Simulation summary

crystal; system; theory; remark; log10 of the equilibrium fractional coverage by the intact molecule at 250 °C, ignoring reactions
hydroxylated monoclinic HfO2(-111), with 2.3 terminal OH and 2.3 bridging OH per nm²; tricarbonyl(trimethylenemethane)ruthenium adsorbed, 1.31 nm² cell, gas at 10 Pa; transition-state theory on ωB97M-V//r2SCAN+rVV10; not checked against measurements; -5.6